DFT results

optB88-vdW run on Ru₁₅Rh (Amm2) finished: density of states within about 0.4 eV of the Fermi level = 0.838 states/eV per atom
rigid-ion Morse (force field) run on SrGe₂O₅ (P1̄) (remark: doubtful) finished: shear modulus (Hill average) = 43.81 GPa, Young's modulus (Hill average) = 118.8 GPa, highest zone-centre vibration of the computed cell = 895.8 cm⁻¹, Poisson's ratio (Hill average) = 0.356, longitudinal speed of sound in a polycrystal = 6.123 km/s, transverse speed of sound in a polycrystal = 2.897 km/s
PBEsol run on UWB₄ (Cmmm) (remark: doubtful) finished: largest spin moment on one atom = 0.515 μB
r2SCAN run on A15 Mo₃Ir, Zn incorporated on the Ir sublattice, 1 out of 8 finished: lattice constant a = 4.962 Å, mean distance from the doped site to its 12 nearest neighbours = 2.745 Å, change in volume per atom = -0.342 %
r²SCAN+rVV10 run on V₃Mo₈ (C2/m) finished: density of states within about 0.4 eV of the Fermi level = 0.537 states/eV per atom
HSE06 run on Nb₂CrRuN₂ (P4mm), (110)-oriented surface, 8.5 Å thick film (remark: doubtful: it includes the strain energy of another functional's geometry) finished: surface energy = 2.22 J/m2
r2SCAN run on Pb₈S₃Se₄Te (P4/mmm), Cl incorporated on the Se sublattice (site 2 of 2), 1 out of 8 (remark: doubtful) finished: substitution energy = -0.05 eV
PBEsol+SOC run on Ti5Se4 (I4/m) finished: density of states within about 0.4 eV of the Fermi level = 0.743 states/eV per atom
HISS run on V₃Au₂ (I4/mmm), (110)-oriented surface, 8.6 Å thick film finished: work function = 4.61 eV
r2SCAN run on gamma-Na₂MoO₄, vanadium incorporated on the Mo sublattice, 1 out of 4 finished: calculated widest gap near the Fermi level = 3.871 eV, calculated gap between filled and empty levels = 0.242 eV [experimental value: undoped Na2MoO4 (Fd-3m): optical gap 4.57 eV (absorption edge from [F(R)hv]^2 plot, UV-Vis diffuse reflectance)]
PBEsol run on Y₄Pt₄GaSn (P4/m) (remark: doubtful: the cell and its end members may not have kept one structure) finished: energy of mixing from Y2Pt2Sn and Y2Pt2Ga in the P4/mbm structure = 2.661 meV/atom
PBEsol run on IrB3 (P63/mmc), (11-20) surface, 4.4 Å film finished: surface energy = 2.31 J/m2
r2SCAN run on In2Ga4P3Sb3 (P3m1), neutral Ga-on-P antisite (next to 3 Ga and 1 In), 48-atom cell, from the pure elements finished: formation energy = 1.39 eV
LDA run on Ti₂N₂S (Cmc2₁) (remark: doubtful: it includes the strain energy of another functional's geometry) finished: formation energy = -1.46 eV/atom
PBEsol run on MnCo2Al (Fm-3m), Si substituting for Al, 1 in 8 finished: density of states within about 0.4 eV of the Fermi level = 0.599 states/eV per atom, spin polarisation near the Fermi level = 72.72 %, net spin moment of the cell = 33.02 μB, largest spin moment on one atom = 2.740 μB
r²SCAN+SOC run on TaWN2 (Pc) finished: volume = 10.5 Å³/atom
HISS run on CoPd₂Cu₃Sn₂ (Pmmm) (remark: doubtful: it includes the strain energy of another functional's geometry) finished: energy of mixing from Co3Cu3Sn2 and Pd3Cu3Sn2 in the Pmmm structure = 181.8 meV/atom
HSE06 run on 1T-SiTe₂ (P3̄m1) finished: density of states within about 0.4 eV of the Fermi level = 0.321 states/eV per atom
r2SCAN run on LaY2Cu (P4/mmm), (110) surface, 4.9 Å film finished: mean distance to the nearest neighbour = 2.845 Å, distance between the film's outermost nuclei = 2.501 Å, shortest distance between two atoms = 2.746 Å
PBEsol run on ScFeCo₂C (P4/mmm), Al incorporated on the Co sublattice, 1 out of 12 finished: lattice constant a = 3.785 Å, lattice constant c = 3.774 Å, mean distance from the doped site to its 2 nearest neighbours = 2.020 Å, change in volume per atom = 1.282 %
r2SCAN run on α-Nb₂C (Pnma), Sc incorporated on the Nb sublattice (site 2 of 2), 1 out of 16 finished: substitution energy = 0.54 eV
PET-MAD-S 1.6 (machine-learned potential) run on InGa₂AlP₄ (Pm), Pb incorporated on the In sublattice, 1 out of 4 finished: substitution energy = 1.45 eV
r2SCAN run on YIrSn (Pnma), Cu substituting for Ir, 1 in 8 finished: density of states within about 0.4 eV of the Fermi level = 0.535 states/eV per atom
HISS run on Mg2CdTe3 (Cc), (010) surface, 13.7 Å film finished: electron affinity = 3.31 eV